Computed values

[r²SCAN+D3(BJ)] Na₂LiO₃ (Cm) (remark: doubtful: it includes the strain energy of another functional's geometry): energy of mixing from LiO and NaO in the C2/m structure = 39.91 meV/atom
[DFT (LDA)] NaLi₅O₆ (Cm) (remark: doubtful: it includes the strain energy of another functional's geometry): energy of mixing from LiO and NaO in the C2/m structure = 18.17 meV/atom